Calculated properties

We ran r2SCAN meta-GGA on Ag3F12Pb4 (space group Im-3) and found that its states at Fermi level with spin-orbit coupling is 0.64 per eV per atom.

When GaGePt4Sc2 (space group Amm2) is calculated with r2SCAN meta-GGA, the states at Fermi level with spin-orbit coupling is 0.28 per eV per atom.